Computed values

* PtS2 (platinum disulfide) (P6_3mc, No. 186): HSE06+D3(BJ) calculated lowest direct bandgap 1.900 eV, median optical transition energy 3.875 eV
* (110) half-Heusler RuVSb surface (F-43m, No. 216), slab thickness = 12.7 Å: HISS calculated lowest direct bandgap 1.134 eV
* (110) ordered Hg0.5Zn0.5S0.5Se0.5 surface (P222_1, No. 17), slab thickness = 8.1 Å: HISS calculated lowest direct bandgap 2.562 eV
* TlSe-type thallium monosulfide: HSE06@PBE calculated lowest direct bandgap 1.500 eV [expt.: TlS (TlS II, α-NaFeO2 type, R-3m): optical gap = 1.0 eV (298 K, metastable high-pressure phase, measured at ambient pressure; approximate, ±0.1 eV, optical absorption)]